HSE06 predicts that a LaRuSi₂(010) slab [P2₁/m, no. 11] (t_film = 8.2 Å) has a density of states within about 0.2 eV of the Fermi level of 0.320 states/eV per atom.
HISS gives a L21 YPd₂Sn(110) slab (t_film = 9.5 Å) a density of states within about 0.2 eV of the Fermi level of 0.477 states/eV per atom.
PBEsol+U gives half-Heusler GdPdBi a density of states within about 0.2 eV of the Fermi level of 0.057 states/eV per atom, a spin polarisation near the Fermi level of 43.15 % and a largest spin moment on one atom of 6.905 μB.
PBEsol predicts that the (100) surface of CaCoNiGe2 [I-4m2] (7.9 Å film) has a density of states within about 0.2 eV of the Fermi level of 0.745 states/eV per atom and a largest spin moment on one atom of 0.000 μB.
PBEsol predicts that a Ta₄MoC₄(100) slab [I4/m, no. 87] (t_film = 6.9 Å) has a density of states within about 0.2 eV of the Fermi level of 0.556 states/eV per atom.
HSE06 predicts that a Zr₂TiAl₃(101̄0) slab [P6₃/mmc, no. 194] (t_film = 14.0 Å) has a density of states within about 0.2 eV of the Fermi level of 0.710 states/eV per atom.
r2SCAN gives a TaNb₄Mo₅(110) slab [P4/mmm, no. 123] (t_film = 9.0 Å) (remark: doubtful) a density of states within about 0.2 eV of the Fermi level of 0.872 states/eV per atom.
PBEsol predicts that a NiHfAs₂(001) slab [Pnma, no. 62] (t_film = 19.4 Å) has a density of states within about 0.2 eV of the Fermi level of 0.543 states/eV per atom.
r2SCAN+rVV10 gives Ti₂Co₂Pd [P4/mbm, no. 127] a density of states within about 0.2 eV of the Fermi level of 0.877 states/eV per atom.
r2SCAN+rVV10 gives a ScNiAlN(100) slab [P4/nmm, no. 129] (t_film = 8.3 Å) a density of states within about 0.2 eV of the Fermi level of 0.504 states/eV per atom.
HSE06 predicts that the (101) surface of Sc5Pd4Zn [P4/mmm] (9.6 Å film) has a density of states within about 0.2 eV of the Fermi level of 0.475 states/eV per atom.
WC gives HfSnSe₂Te₂ [C2/m, no. 12] a density of states within about 0.2 eV of the Fermi level of 0.420 states/eV per atom.